Computed values

DFT-HSE06 run on C15 TaV2 [Fd-3m] finished: calculated band gap E_g = 0.00 eV [expt.: band gap 0 eV (C-15, a metal, no gap)]
DFT-PBEsol run on Cu2Al, slab model of the (10-10) surface, roughly 11 Å in thickness, a {211} face of the cubic parent, outermost aluminum substituted with indium finished: calculated band gap E_g = 0.00 eV
BEEF-vdW run on Ag9Cu [P4/mmm] finished: calculated band gap E_g = 0.00 eV
DFT-HSE06 run on Al2SbBi, slab model of the (110) surface, ca. 9 Å thick finished: calculated band gap E_g = 1.05 eV
DFT-HSE06 run on (001) TaPt2 surface [#63], 7.1 Å thick layer finished: calculated band gap E_g = 0.00 eV
HSEsol run on SrCaSn [#216] finished: calculated band gap E_g = 1.01 eV
HISS+SOC run on Na2TlPS4 [I-42m], (100) surface, 14.1 Å film finished: calculated band gap E_g = 3.42 eV
evGW0@r2SCAN run on CoI3 [#148], 2D sheet, 1 monolayer finished: calculated band gap E_g = 3.08 eV